According to hybrid DFT (HSE06), HgGeTe (P3m1, No. 156) has a calculated bandgap of 0.00 eV.